Simulation summary

| compound | symmetry | method | result |
|---|---|---|---|
| VTiC2 | R-3m, No. 166 | r²SCAN | spread of the SC gap Δ(k) over the FS (r2SCAN, incl. any SOC correction) 63 %; λL (clean limit) 51 nm; intrinsic coherence length ξ0 (r²SCAN, SOC-corrected where applicable) 85 nm; electron–phonon coupling constant times mean square phonon energy (r2SCAN, including any spin–orbit correction) 1271 meV²; logarithmic moment ω_log of the Eliashberg spectral function at the r2SCAN level, after any spin-orbit correction 36.7 meV |
| Ti3InN2 | P63/mmc, No. 194 | r²SCAN | spread of the SC gap Δ(k) over the FS (r2SCAN, incl. any SOC correction) 46 %; λL (clean limit) 90 nm; intrinsic coherence length ξ0 (r²SCAN, SOC-corrected where applicable) 29 nm; electron–phonon coupling constant times mean square phonon energy (r2SCAN, including any spin–orbit correction) 1093 meV²; logarithmic moment ω_log of the Eliashberg spectral function at the r2SCAN level, after any spin-orbit correction 32.6 meV |
| InDy2Ge2 | P4/mbm, No. 127 | r²SCAN | spread of the SC gap Δ(k) over the FS (r2SCAN, incl. any SOC correction) 67 %; λL (clean limit) 68 nm; intrinsic coherence length ξ0 (r²SCAN, SOC-corrected where applicable) 229 nm; electron–phonon coupling constant times mean square phonon energy (r2SCAN, including any spin–orbit correction) 120 meV²; logarithmic moment ω_log of the Eliashberg spectral function at the r2SCAN level, after any spin-orbit correction 11.2 meV |
| Ti3GaO | Cmcm | r²SCAN | spread of the SC gap Δ(k) over the FS (r2SCAN, incl. any SOC correction) 63 %; defect-free London length λL calculated with r2SCAN, including the spin-orbit correction if any 75 nm; intrinsic coherence length ξ0 (r²SCAN, SOC-corrected where applicable) 99 nm; electron–phonon coupling constant times mean square phonon energy (r2SCAN, including any spin–orbit correction) 459 meV²; logarithmic moment ω_log of the Eliashberg spectral function at the r2SCAN level, after any spin-orbit correction 22.9 meV; thermodynamic critical field Hc at 0 K 35 mT |
| Zr5C4O | R-3m, No. 166 | r²SCAN | spread of the SC gap Δ(k) over the FS (r2SCAN, incl. any SOC correction) 33 %; λL (clean limit) 65 nm; intrinsic coherence length ξ0 (r²SCAN, SOC-corrected where applicable) 16 nm; electron–phonon coupling constant times mean square phonon energy (r2SCAN, including any spin–orbit correction) 1367 meV²; logarithmic moment ω_log of the Eliashberg spectral function at the r2SCAN level, after any spin-orbit correction 25.4 meV |
| Ti3SiN2 | P63/mmc, No. 194 | r²SCAN | spread of the SC gap Δ(k) over the FS (r2SCAN, incl. any SOC correction) 61 %; λL (clean limit) 77 nm; intrinsic coherence length ξ0 (r²SCAN, SOC-corrected where applicable) 103 nm; electron–phonon coupling constant times mean square phonon energy (r2SCAN, including any spin–orbit correction) 922 meV²; logarithmic moment ω_log of the Eliashberg spectral function at the r2SCAN level, after any spin-orbit correction 33.0 meV |
| Ti2GeN | P63/mmc | r²SCAN | spread of the SC gap Δ(k) over the FS (r2SCAN, incl. any SOC correction) 81 %; defect-free London length λL calculated with r2SCAN, including the spin-orbit correction if any 46 nm; intrinsic coherence length ξ0 (r²SCAN, SOC-corrected where applicable) 382 nm; electron–phonon coupling constant times mean square phonon energy (r2SCAN, including any spin–orbit correction) 629 meV²; logarithmic moment ω_log of the Eliashberg spectral function at the r2SCAN level, after any spin-orbit correction 27.6 meV |
| Zr5ScN6 | C2/m, No. 12 | r²SCAN | spread of the SC gap Δ(k) over the FS (r2SCAN, incl. any SOC correction) 43 %; defect-free London length λL calculated with r2SCAN, including the spin-orbit correction if any 39 nm; intrinsic coherence length ξ0 (r²SCAN, SOC-corrected where applicable) 92 nm; electron–phonon coupling constant times mean square phonon energy (r2SCAN, including any spin–orbit correction) 1101 meV²; logarithmic moment ω_log of the Eliashberg spectral function at the r2SCAN level, after any spin-orbit correction 32.4 meV; depairing current density Jd of the defect-free crystal 74 MA/cm² |
| AlRhCa | Pbcm, No. 57 | r²SCAN | spread of the SC gap Δ(k) over the FS (r2SCAN, incl. any SOC correction) 66 %; defect-free London length λL calculated with r2SCAN, including the spin-orbit correction if any 76 nm; intrinsic coherence length ξ0 (r²SCAN, SOC-corrected where applicable) 155 nm; product λ⟨ω²⟩ of EPC constant and mean square phonon frequency 195 meV²; logarithmic moment ω_log of the Eliashberg spectral function at the r2SCAN level, after any spin-orbit correction 13.7 meV |
| Nb2ZrC3 | Immm, No. 71 | r²SCAN | spread of the SC gap Δ(k) over the FS (r2SCAN, incl. any SOC correction) 31 %; defect-free London length λL calculated with r2SCAN, including the spin-orbit correction if any 43 nm; intrinsic coherence length ξ0 (r²SCAN, SOC-corrected where applicable) 62 nm; electron–phonon coupling constant times mean square phonon energy (r2SCAN, including any spin–orbit correction) 1253 meV²; logarithmic average phonon frequency ω_log 28.1 meV |
| Zn16RhLa2 | R3m, No. 160 | r²SCAN | spread of the SC gap Δ(k) over the FS (r2SCAN, incl. any SOC correction) 12 %; defect-free London length λL calculated with r2SCAN, including the spin-orbit correction if any 76 nm; intrinsic coherence length ξ0 (r²SCAN, SOC-corrected where applicable) 304 nm; electron–phonon coupling constant times mean square phonon energy (r2SCAN, including any spin–orbit correction) 117 meV²; logarithmic average phonon frequency ω_log 13.2 meV |
| Rh8TmCa3 | R3m, No. 160 | r²SCAN | spread of the SC gap Δ(k) over the FS (r2SCAN, incl. any SOC correction) 29 %; defect-free London length λL calculated with r2SCAN, including the spin-orbit correction if any 58 nm; intrinsic coherence length ξ0 (r²SCAN, SOC-corrected where applicable) 40 nm; product λ⟨ω²⟩ of EPC constant and mean square phonon frequency 189.2 meV²; logarithmic moment ω_log of the Eliashberg spectral function at the r2SCAN level, after any spin-orbit correction 13.5 meV |
| Zr4N3 | C2/m, No. 12 | r²SCAN | spread of the SC gap Δ(k) over the FS (r2SCAN, incl. any SOC correction) 47 %; defect-free London length λL calculated with r2SCAN, including the spin-orbit correction if any 60 nm; intrinsic coherence length ξ0 (r²SCAN, SOC-corrected where applicable) 372 nm; electron–phonon coupling constant times mean square phonon energy (r2SCAN, including any spin–orbit correction) 617 meV²; logarithmic moment ω_log of the Eliashberg spectral function at the r2SCAN level, after any spin-orbit correction 27.8 meV |
| PrZn2P2 | P-3m1 | r²SCAN | spread of the SC gap Δ(k) over the FS (r2SCAN, incl. any SOC correction) 43 %; defect-free London length λL calculated with r2SCAN, including the spin-orbit correction if any 56 nm; intrinsic coherence length ξ0 (r²SCAN, SOC-corrected where applicable) 630 nm; electron–phonon coupling constant times mean square phonon energy (r2SCAN, including any spin–orbit correction) 217 meV²; logarithmic average phonon frequency ω_log 15.7 meV |
| B19 RhMo | Pmma, No. 51 | r²SCAN | spread of the SC gap Δ(k) over the FS (r2SCAN, incl. any SOC correction) 97 %; λL (clean limit) 36 nm; intrinsic coherence length ξ0 (r²SCAN, SOC-corrected where applicable) 135 nm; electron–phonon coupling constant times mean square phonon energy (r2SCAN, including any spin–orbit correction) 257 meV²; logarithmic moment ω_log of the Eliashberg spectral function at the r2SCAN level, after any spin-orbit correction 18.5 meV |
| AlSc3N2 | P63/mmc, No. 194 | r²SCAN | spread of the SC gap Δ(k) over the FS (r2SCAN, incl. any SOC correction) 233 %; λL (clean limit) 61 nm; intrinsic coherence length ξ0 (r²SCAN, SOC-corrected where applicable) 433 nm; electron–phonon coupling constant times mean square phonon energy (r2SCAN, including any spin–orbit correction) 396 meV²; logarithmic moment ω_log of the Eliashberg spectral function at the r2SCAN level, after any spin-orbit correction 19.1 meV |